{"compound": "gas-phase reaction WF6(NH3) → WF6 + NH3", "method": "ωB97M(2)//PBE0-D3(BJ)", "remark": "this method missed its lab check", "bond dissociation enthalpy (BDE) at 298 K [kJ mol⁻¹]": 44.3}
{"compound": "gas-phase reaction AgCl(vtms) → AgCl + SiMe3(vinyl)", "system": "vtms: vinyltrimethylsilane", "method": "ωB97M(2)//PBE0-D3(BJ)", "remark": "not checked against measurements", "bond dissociation enthalpy (BDE) at 298 K [kJ mol⁻¹]": 132.7}
{"compound": "gas-phase reaction SnH3(vinyl) → SnH3 + vinyl", "method": "ωB97M-V//PBE0-D3(BJ)", "remark": "not checked against measurements", "bond dissociation enthalpy (BDE) at 298 K [kJ mol⁻¹]": 315.1, "Gibbs energy change on reaction at 298 K and 1 bar [kJ mol⁻¹]": 267, "Gibbs energy change on reaction at 500 K and 1 bar [kJ mol⁻¹]": 234, "Gibbs energy change on reaction at 700 K and 1 bar [kJ mol⁻¹]": 202}
{"compound": "gas-phase reaction WCl5(NMe3) → WCl5 + NMe3", "method": "ωB97M(2)//PBE0-D3(BJ)", "remark": "this method missed its lab check; spin-orbit coupling is treated only roughly", "bond dissociation enthalpy (BDE) at 298 K [kJ mol⁻¹]": 110.2}
{"compound": "gas-phase reaction Ba(EtCp)2 → Ba(EtCp) + EtCp", "method": "CCSD(T)//PBE0-D3(BJ)", "remark": "not checked against measurements", "bond dissociation enthalpy (BDE) at 298 K [kJ mol⁻¹]": 368.2}
{"compound": "gas-phase reaction Si(NMe2)3(NEtMe) → Si(NMe2)2(NEtMe) + NMe2", "method": "ωB97M(2)//PBE0-D3(BJ)", "remark": "not checked against measurements", "bond dissociation enthalpy (BDE) at 298 K [kJ mol⁻¹]": 421.8}
{"compound": "gas-phase reaction InH3(py) → InH3 + pyridine", "system": "py: pyridine", "method": "CCSD(T)//PBE0-D3(BJ)", "bond dissociation enthalpy (BDE) at 298 K [kJ mol⁻¹]": 82.8}
{"compound": "gas-phase reaction GaCl → Ga + Cl", "method": "ωB97M(2)//PBE0-D3(BJ)", "remark": "not checked against measurements", "bond dissociation enthalpy (BDE) at 298 K [kJ mol⁻¹]": 460.6}
{"compound": "the gas-phase reaction ZnH(iPr) → ZnH + iPr", "method": "PBE0-D3(BJ)", "remark": "the same calculation in ωB97M-V missed its lab check", "bond dissociation enthalpy (BDE) at 298 K [kJ mol⁻¹]": 244.3, "molar reaction entropy Δ_rS_m at 298 K and 1 bar [J/(mol K)]": 163}
{"compound": "gas-phase reaction Mo(CO)5(PF3) → Mo(CO)4(PF3) + CO", "method": "ωB97M-V//PBE0-D3(BJ)", "remark": "this method missed its lab check", "bond dissociation enthalpy (BDE) at 298 K [kJ mol⁻¹]": 158.3, "Gibbs energy change on reaction at 298 K and 1 bar [kJ mol⁻¹]": 116, "Gibbs energy change on reaction at 500 K and 1 bar [kJ mol⁻¹]": 86, "Gibbs energy change on reaction at 700 K and 1 bar [kJ mol⁻¹]": 56}
{"compound": "gas-phase reaction AuCl(PH3) → AuCl + PH3", "method": "PBE0-D3(BJ)", "remark": "this method missed its lab check", "bond dissociation enthalpy (BDE) at 298 K [kJ mol⁻¹]": 237.0, "molar reaction entropy Δ_rS_m at 298 K and 1 bar [J/(mol K)]": 148}
{"compound": "gas-phase reaction Mo(OH)6 → Mo(OH)5 + OH", "method": "CCSD(T)//PBE0-D3(BJ)", "remark": "not checked against measurements", "bond dissociation enthalpy (BDE) at 298 K [kJ mol⁻¹]": 216.0}
{"compound": "gas-phase reaction AlMe2(NEt2) → AlMe(NEt2) + Me", "method": "r²SCAN-D4//PBE0-D3(BJ)", "remark": "not checked against measurements", "bond dissociation enthalpy (BDE) at 298 K [kJ mol⁻¹]": 322.1}
{"compound": "gas-phase reaction TeMe(NiPr2) → TeMe + NiPr2", "method": "CCSD(T)//PBE0-D3(BJ)", "remark": "not checked against measurements; spin-orbit coupling is treated only roughly", "bond dissociation enthalpy (BDE) at 298 K [kJ mol⁻¹]": 172.0}
{"compound": "gas-phase reaction SiF4(NMe3) → SiF4 + NMe3", "method": "ωB97M-V//PBE0-D3(BJ)", "remark": "not checked against measurements", "bond dissociation enthalpy (BDE) at 298 K [kJ mol⁻¹]": 53.7, "Gibbs energy change on reaction at 298 K and 1 bar [kJ mol⁻¹]": 3, "Gibbs energy change on reaction at 500 K and 1 bar [kJ mol⁻¹]": -31, "Gibbs energy change on reaction at 700 K and 1 bar [kJ mol⁻¹]": -64}
{"compound": "the gas-phase reaction BiH2Et → BiH2 + Et", "method": "CCSD(T)//PBE0-D3(BJ)", "remark": "not checked against measurements", "bond dissociation enthalpy (BDE) at 298 K [kJ mol⁻¹]": 194.5}
{"compound": "gas-phase reaction Mg(acac)2(NHMe2) → Mg(acac)2 + HNMe2", "system": "acac: acetylacetonato", "method": "r²SCAN-D4//PBE0-D3(BJ)", "remark": "not checked against measurements", "bond dissociation enthalpy (BDE) at 298 K [kJ mol⁻¹]": 66.6}
{"compound": "the gas-phase reaction Si(NMe2)(OMe)3 → Si(NMe2)(OMe)2 + OMe", "method": "r²SCAN-D4//PBE0-D3(BJ)", "remark": "not checked against measurements", "bond dissociation enthalpy (BDE) at 298 K [kJ mol⁻¹]": 472.9}
{"compound": "the gas-phase reaction AlMeCl2(py) → AlMeCl2 + pyridine", "system": "py: pyridine", "method": "ωB97M-V//PBE0-D3(BJ)", "remark": "this method missed its lab check", "bond dissociation enthalpy (BDE) at 298 K [kJ mol⁻¹]": 145.5, "Gibbs energy change on reaction at 298 K and 1 bar [kJ mol⁻¹]": 96, "Gibbs energy change on reaction at 500 K and 1 bar [kJ mol⁻¹]": 61, "Gibbs energy change on reaction at 700 K and 1 bar [kJ mol⁻¹]": 27}
{"compound": "gas-phase reaction Ni(C2Me2)(CO)3 → Ni(C2Me2)(CO)2 + CO", "system": "C2Me2: 2-butyne", "method": "ωB97M-V//PBE0-D3(BJ)", "remark": "this method missed its lab check", "bond dissociation enthalpy (BDE) at 298 K [kJ mol⁻¹]": 31.1, "Gibbs energy change on reaction at 298 K and 1 bar [kJ mol⁻¹]": -8, "Gibbs energy change on reaction at 500 K and 1 bar [kJ mol⁻¹]": -35, "Gibbs energy change on reaction at 700 K and 1 bar [kJ mol⁻¹]": -62}
{"compound": "gas-phase reaction PtCpMe3 → PtCpMe2 + Me", "method": "ωB97M(2)//PBE0-D3(BJ)", "remark": "not checked against measurements", "bond dissociation enthalpy (BDE) at 298 K [kJ mol⁻¹]": 230.4}
{"compound": "gas-phase reaction ReCp(CO)2(CNMe) → ReCp(CO)(CNMe) + CO", "system": "CNMe: methyl isocyanide", "method": "r²SCAN-D4//PBE0-D3(BJ)", "remark": "not checked against measurements; a ground state's spin is unsure", "bond dissociation enthalpy (BDE) at 298 K [kJ mol⁻¹]": 315.2}
{"compound": "the gas-phase reaction Zn(NMe2)2 → Zn(NMe2) + NMe2", "method": "CCSD(T)//PBE0-D3(BJ)", "remark": "not checked against measurements", "bond dissociation enthalpy (BDE) at 298 K [kJ mol⁻¹]": 308.7}
{"compound": "the gas-phase reaction SnCl2(OiPr)2 → SnCl(OiPr)2 + Cl", "method": "ωB97M(2)//PBE0-D3(BJ)", "bond dissociation enthalpy (BDE) at 298 K [kJ mol⁻¹]": 365.3}
{"compound": "the gas-phase reaction P(OSiMe3)3 → P(OSiMe3)2 + OSiMe3", "method": "PBE0-D3(BJ)", "remark": "not checked against measurements", "bond dissociation enthalpy (BDE) at 298 K [kJ mol⁻¹]": 437.6, "molar reaction entropy Δ_rS_m at 298 K and 1 bar [J/(mol K)]": 214}
{"compound": "gas-phase reaction Ta(NtBu)(NEt2)3 → Ta(NtBu)(NEt2)2 + NEt2", "method": "ωB97M(2)//PBE0-D3(BJ)", "remark": "not checked against measurements", "bond dissociation enthalpy (BDE) at 298 K [kJ mol⁻¹]": 386.5}
{"compound": "gas-phase reaction Se(NCO)2 → Se(NCO) + NCO", "method": "ωB97M(2)//PBE0-D3(BJ)", "remark": "not checked against measurements", "bond dissociation enthalpy (BDE) at 298 K [kJ mol⁻¹]": 257.1}
{"compound": "the gas-phase reaction XeF2 → XeF + F", "method": "ωB97M(2)//PBE0-D3(BJ)", "remark": "not checked against measurements", "bond dissociation enthalpy (BDE) at 298 K [kJ mol⁻¹]": 238.4}
{"compound": "gas-phase reaction Ga(SH)3 → Ga(SH)2 + SH", "method": "r²SCAN-D4//PBE0-D3(BJ)", "remark": "not checked against measurements", "bond dissociation enthalpy (BDE) at 298 K [kJ mol⁻¹]": 328.4}
{"compound": "gas-phase reaction ScCp2(SiMe3) → ScCp2 + SiMe3", "method": "CCSD(T)//PBE0-D3(BJ)", "remark": "not checked against measurements", "bond dissociation enthalpy (BDE) at 298 K [kJ mol⁻¹]": 237.3}
{"compound": "gas-phase reaction MoCl5(OH) → MoCl5 + OH", "method": "CCSD(T)//PBE0-D3(BJ)", "remark": "not checked against measurements", "bond dissociation enthalpy (BDE) at 298 K [kJ mol⁻¹]": 190.4}
{"compound": "gas-phase reaction MoCl5(NEt2) → MoCl5 + NEt2", "method": "CCSD(T)//PBE0-D3(BJ)", "remark": "not checked against measurements", "bond dissociation enthalpy (BDE) at 298 K [kJ mol⁻¹]": 162.3}